First-principles data

baddeleyite-type hafnium dioxide, Pb_Hf defect, overall spin moment 1 μB when the defect charge is -1, 0 μB when it is -2
functional: HISS
remark: one charge is never the lowest (negative U); the host also self-traps holes; such barriers missed their lab check, and real ones can be far lower
classical hole-capture energy barrier from the crossing of the configuration-coordinate curves, initial charge -2: 1.82 eV
Marcus barrier height for hole trapping at the defect with charge -2: 1.37 eV